Crystal, System, Method, Remark, Result
clean (101) facet of anatase-phase TiO2, "ordered monolayer of the carboxylic acid C9H18O2 (R-COOH → RCOO* + H*, R = octyl, H* on a surface anion), molecular coverage 5.17 nm⁻², 2 per periodic cell", BEEF-vdW on rev-vdW-DF2 geometries, this kind of calculation missed its lab check; such changes were mostly too negative, "ΔΦ (vacuum level shift, no band bending) -1.00 eV"
bare W(110), "ordered monolayer of the thiol C2H6S (R-SH → RS* + ½ H2, R = ethyl), 3.54 molecules per nm², 1 per cell", optB88-vdW on rev-vdW-DF2 geometries, this kind of calculation missed its lab check; such changes were mostly too negative; noisy by about 0.05 eV, work function shift ΔΦ on coating -1.86 eV
pristine (111) facet of Cu, "ordered monolayer of the amine C10H6F17N (R-NH2 → RNH2*, R = 1H,1H,2H,2H-perfluorodecyl), molecular coverage 3.04 nm⁻², 1 per periodic cell", optB88-vdW on rev-vdW-DF2 geometries, this kind of calculation missed its lab check; such changes were mostly too negative; noisy by about 0.05 eV, work function shift ΔΦ on coating -1.17 eV
bare (111) surface of Cu2O, "ordered monolayer of the sulfonic acid C18H38O3S (R-SO3H → RSO3* + H*, R = octadecyl, H* on a surface anion), molecular coverage 3.23 nm⁻², 1 per periodic cell", r2SCAN+rVV10 on rev-vdW-DF2 geometries, this kind of calculation missed its lab check; such changes were mostly too negative; a non-stoichiometric surface may be more stable; includes a rearrangement of the surface, "ΔΦ (vacuum level shift, no band bending) -0.89 eV"
β-Si3N4(0001) with 6.0 OH and 6.0 NH per nm², "ordered monolayer of the silanetriol C2H8O3Si (O-H* + R-Si(OH)3 → O-Si(OH)2R* + H2O, R = ethyl), 4 molecules per nm², 2 per cell", rev-vdW-DF2, this kind of calculation missed its lab check; such changes were mostly too negative; the silanes aren't cross-linked, "ΔΦ (vacuum level shift, no band bending) -1.66 eV"
clean (001) surface of monoclinic HfO2, "ordered monolayer of the carboxylic acid C7H6O2 (R-COOH → RCOO* + H*, R = phenyl, H* on a surface anion), molecular coverage 3.79 nm⁻², 2 per periodic cell", r2SCAN+rVV10 on rev-vdW-DF2 geometries, this kind of calculation missed its lab check; such changes were mostly too negative; includes a rearrangement of the surface, "ΔΦ (vacuum level shift, no band bending) -2.33 eV"
bare α-Al2O3(0001), "ordered monolayer of the alcohol C10H5F17O (R-OH → RO* + H*, R = 1H,1H,2H,2H-perfluorodecyl, H* on a surface anion), 2.04 molecules per nm², 2 per cell", BEEF-vdW on rev-vdW-DF2 geometries, "this kind of calculation missed its lab check; such changes were mostly too negative; a surface atom has sunk, which raises the work function, and another form may be as low", "ΔΦ (vacuum level shift, no band bending) 0.26 eV"
pristine (0001) facet of Ru, "ordered monolayer of the carboxylic acid C12H24O2 (R-COOH → RCOO* + ½ H2, R = undecyl), molecular coverage 3.97 nm⁻², 1 per periodic cell", optB88-vdW on rev-vdW-DF2 geometries, this kind of calculation missed its lab check; such changes were mostly too negative; noisy by about 0.05 eV, work function shift ΔΦ on coating -1.46 eV
pristine (110) facet of Mo, "ordered monolayer of the alcohol C12H26O (R-OH → RO* + ½ H2, R = dodecyl), molecular coverage 4.77 nm⁻², 1 per periodic cell", BEEF-vdW on rev-vdW-DF2 geometries, this kind of calculation missed its lab check; such changes were mostly too negative, work function shift ΔΦ on coating -2.03 eV
pristine (111) facet of Ir, "ordered monolayer of the thiol C18H38S (R-SH → RS* + ½ H2, R = octadecyl), molecular coverage 5.24 nm⁻², 1 per periodic cell", optB88-vdW on rev-vdW-DF2 geometries, this kind of calculation missed its lab check; such changes were mostly too negative; noisy by about 0.05 eV, work function shift ΔΦ on coating -2.28 eV
α-cristobalite SiO2(101) with 4.9 single silanols per nm², "ordered monolayer of the silanetriol C6H8O3Si (O-H* + R-Si(OH)3 → O-Si(OH)2R* + H2O, R = phenyl), 2.45 molecules per nm², 1 per cell", BEEF-vdW on rev-vdW-DF2 geometries, this kind of calculation missed its lab check; such changes were mostly too negative; the silanes aren't cross-linked, "ΔΦ (vacuum level shift, no band bending) 0.23 eV"
clean (001) surface of monoclinic WO3, "ordered monolayer of the thiol C11H24OS (R-SH → RS* + H*, R = 11-hydroxyundecyl, H* on a surface anion), molecular coverage 1.84 nm⁻², 1 per periodic cell", BEEF-vdW on rev-vdW-DF2 geometries, "this kind of calculation missed its lab check; such changes were mostly too negative; protons moved, so the layer isn't quite the equation's product", "ΔΦ (vacuum level shift, no band bending) -1.57 eV"